Computed values

r2SCAN predicts that Pt3Ni3Ge4 (space group Cm) (under 2.5 GPa) has a longest distance from Pt to its first shell of neighbours of 2.856 Å and a change in volume of -1.447 %.
r²SCAN+D3(BJ) gives C3H20Cl2N2O5Pt (space group P-1) (under 1.5 GPa) a longest distance from Pt to its first shell of neighbours of 2.583 Å.
r2SCAN predicts that TaPt6Pb (space group Amm2) ((100) in-plane biaxial strain of +0.5%) has a longest distance from Pt to its first shell of neighbours of 3.138 Å and a strain normal to the (100) plane of -0.583 %.
PBEsol predicts that PtCo4Ni3 (space group Pmm2) (-2% biaxial strain in the (010) plane) has a longest distance from Pt to its first shell of neighbours of 2.574 Å and a strain normal to the (010) plane of 2.339 %.
r2SCAN predicts that La2Pt2SiGe3 (space group Amm2) ([001] axis strained uniaxially by -3%) has a longest distance from Pt to its first shell of neighbours of 2.536 Å and a mean transverse strain of 1.089 %.
PBEsol gives CoPt3Ni4 (space group Imm2) ((100) in-plane biaxial strain of +2%) a longest distance from Pt to its first shell of neighbours of 2.739 Å and a strain normal to the (100) plane of -2.591 %.
r2SCAN gives Ti3Co3NiPtAl2 (space group Cm) ([010] axis strained uniaxially by -2.4%) a longest distance from Pt to its first shell of neighbours of 3.214 Å and a mean transverse strain of 0.797 %.
r2SCAN predicts that V3RhPt4 (space group Amm2) (under 16 GPa) has a longest distance from Pt to its first shell of neighbours of 2.749 Å and a change in volume of -5.152 %.
r2SCAN predicts that TiWPt2Al4 (space group Pmm2) ((001) in-plane biaxial strain of -1%) has a longest distance from Pt to its first shell of neighbours of 2.867 Å and a strain normal to the (001) plane of 0.874 %.
PBEsol predicts that Fe2Pt2Ni3 (space group Cmmm) ([100] axis strained uniaxially by -0.5%) has a longest distance from Pt to its first shell of neighbours of 2.777 Å and a mean transverse strain of 0.167 %.
r²SCAN+rVV10 predicts that PtZrSe3Te (space group Pm) ([001] axis strained uniaxially by -1.5%) has a longest distance from Pt to its first shell of neighbours of 2.695 Å and a mean transverse strain of 0.420 %.
r2SCAN predicts that Ti2W2Co2NiPt (space group Cmmm) ((001) in-plane biaxial strain of -1%) has a longest distance from Pt to its first shell of neighbours of 2.802 Å and a strain normal to the (001) plane of 1.270 %.
r²SCAN+D3(BJ) gives PtNb2S6 (space group C2/m) (under 1.5 GPa) a longest distance from Pt to its first shell of neighbours of 2.329 Å and a change in volume of -3.291 %.
PBEsol gives CrPt5 (space group Pm) ([010] axis strained uniaxially by +1.2%) a longest distance from Pt to its first shell of neighbours of 2.879 Å and a mean transverse strain of -0.331 %.
r2SCAN gives Zr3Pt2Si4 (space group C2/m) ((010) in-plane biaxial strain of +1.5%) a longest distance from Pt to its first shell of neighbours of 2.619 Å and a strain normal to the (010) plane of -1.517 %.
PBEsol gives Cr3PtAu4 (space group P2/m) ([100] axis strained uniaxially by +2.4%) a longest distance from Pt to its first shell of neighbours of 2.864 Å and a mean transverse strain of -0.752 %.
r2SCAN predicts that PtCuAl (space group Imma) has a longest distance from Pt to its first shell of neighbours of 3.065 Å.
r²SCAN+D3(BJ) gives C2I4O2Pt2 (space group C2/c) (-1.5% biaxial strain in the (001) plane) a longest distance from Pt to its first shell of neighbours of 1.845 Å.
PBEsol predicts that Pt7Ni4 (space group P-1) ((010) in-plane biaxial strain of -1%) has a longest distance from Pt to its first shell of neighbours of 2.777 Å and a strain normal to the (010) plane of 1.091 %.
r2SCAN predicts that Mo2RhPt (space group Cmmm) has a longest distance from Pt to its first shell of neighbours of 2.783 Å.
PBEsol predicts that MnPd4Pt (space group C2/m) ((001) in-plane biaxial strain of +3%) has a longest distance from Pt to its first shell of neighbours of 2.830 Å and a strain normal to the (001) plane of -2.420 %.
r2SCAN predicts that TiNb5NiPt (space group Pmm2) ((100) in-plane biaxial strain of -0.75%) has a longest distance from Pt to its first shell of neighbours of 2.878 Å and a strain normal to the (100) plane of 0.455 %.
PBEsol gives CoPt7Ge4 (space group Pm) ((001) in-plane biaxial strain of +3%) a longest distance from Pt to its first shell of neighbours of 3.349 Å and a strain normal to the (001) plane of -3.636 %.
HSE06 gives CsRbK2Pt2Te4 (space group C2) ((010) in-plane biaxial strain of +0.5%) a longest distance from Pt to its first shell of neighbours of 2.661 Å and a strain normal to the (010) plane of -0.252 %.